Simulation summary

Ge2PtS3Se3, 2D form, keeping the Sn2PtS3Se3 lattice; DFT (PBE) (remark: doubtful); electron affinity: 5.13 eV
CoNiBr4, 2D form; r2SCAN meta-GGA; electron affinity: 5.13 eV
CdGeCl6, 2D form; DFT (PBEsol); electron affinity: 5.00 eV
GeSb2Se4, sheet; HSE06 hybrid DFT (remark: doubtful); electron affinity: 4.70 eV
ScSb3Se2Te4, 2D form, +2.4% in-plane uniaxial strain perpendicular to the shortest lattice vector; HSE06 hybrid DFT (remark: doubtful); electron affinity: 4.03 eV
Bi2InSbTe6, 2D form, in-plane εxx = εyy = +1%; HSE06 hybrid DFT (remark: doubtful); electron affinity: 4.48 eV
ScBiSb2Se2Te4, 2D form; DFT-LDA (remark: doubtful); electron affinity: 4.90 eV
NbOBrI, sheet; r2SCAN meta-GGA; electron affinity: 4.48 eV
ScBiSb2Te6, sheet; DFT (PBEsol) (remark: doubtful); electron affinity: 4.03 eV
In8Te2Se5S, 2D form, +3% in-plane uniaxial strain perpendicular to the shortest lattice vector; PBE+D3(BJ); electron affinity: 4.37 eV
Pd2TeSeS2, sheet, +1% biaxial strain in its plane; PBE0@PBE (remark: doubtful); electron affinity: 3.86 eV
ScTeCl, 2D form, keeping the GaTeCl lattice; PW91; electron affinity: 5.24 eV
VSeTe, 2D form, keeping the MoSeTe lattice; HSE06 hybrid DFT (remark: doubtful); electron affinity: 5.15 eV
ScSbSeSTe, sheet; DFT-LDA (remark: doubtful); electron affinity: 4.98 eV
BiSbS3, sheet, on the lattice of BiSbSe3; DFT (PBEsol) (remark: doubtful); electron affinity: 5.70 eV
InSe, sheet; HSE06@PBE; electron affinity: 3.36 eV
PtTe2, 2D form; DFT (PBEsol); electron affinity: 4.04 eV
Bi4S3Te3, 2D form; DFT (PBE); electron affinity: 4.98 eV
BiSb3S6, 2D form; PBE+D3 (remark: doubtful); electron affinity: 3.86 eV
InSbTe3, 2D form, keeping the BiSbTe3 lattice; HSE06 hybrid DFT (remark: doubtful); electron affinity: 4.40 eV
SnS2, 2D form; DFT (PBE); electron affinity: 5.23 eV
PdPtSe2S2, 2D form; HSE06@PBE; electron affinity: 3.87 eV
GeBiSbTe4, 2D form, in-plane εxx = εyy = +1%; DFT (PBE) (remark: doubtful); electron affinity: 4.33 eV
WMoSe4, 2D form, in-plane εxx = εyy = -2%; DFT (PBE); electron affinity: 3.68 eV
W2Se3Te, 2D form, -1.5% in-plane uniaxial strain perpendicular to the shortest lattice vector; DFT (PBEsol) (remark: doubtful); electron affinity: 3.73 eV
WSeTe, 2D form, in-plane εxx = εyy = +4.8%; rev-vdW-DF2 (remark: doubtful); electron affinity: 4.66 eV
ZrNBr, 2D form; PW91; electron affinity: 4.61 eV
HfZrS2Se2, 2D form, in-plane εxx = εyy = +3%; HSE06@PBE (remark: doubtful); electron affinity: 4.64 eV
GeSnSe4, 2D form; r2SCAN meta-GGA; electron affinity: 5.48 eV
Bi5SbSeTe8, 2D form; DFT (PBEsol); electron affinity: 4.53 eV
InS, sheet, +2.4% uniaxial strain along a shortest lattice vector; HSE06 hybrid DFT; electron affinity: 4.16 eV
ZrTiS2Se2, 2D form, +2% in-plane uniaxial strain perpendicular to the shortest lattice vector; r2SCAN meta-GGA; electron affinity: 5.53 eV